[GGA-PBEsol] CoPt2Ni (space group R-3m), (11-20) surface, 6.7 Å film: electronic DOS in a window of about ±0.2 eV centered on the Fermi energy = 1.319 states/eV per atom, degree of spin polarisation around E_F = -54.23 %, maximum spin magnetic moment on a single atom = 2.057 μB
[HSE06 hybrid DFT] rhombohedral Ir₃Cu₂ (space group R3̄m), (0001) surface, slab thickness = 10.7 Å: electronic DOS in a window of about ±0.2 eV centered on the Fermi energy = 1.138 states/eV per atom